Simulation summary

## gaseous CoH(cod), name: (1,5-cyclooctadiene)hydridocobalt
binary-encounter-Bethe (BEB) theory on Hartree-Fock orbitals with an ωB97M-V threshold results
remark: not checked against measurements; a ground state's spin is unsure
total electron-impact ionization cross section at 8 eV: 0.204 Å²
total electron-impact ionization cross section at 10 eV: 0.707 Å²
total electron-impact ionization cross section at 12 eV: 1.64 Å²
total electron-impact ionization cross section at 15 eV: 3.65 Å²
total electron-impact ionization cross section at 20 eV: 7.82 Å²
total electron-impact ionization cross section at 30 eV: 14.4 Å²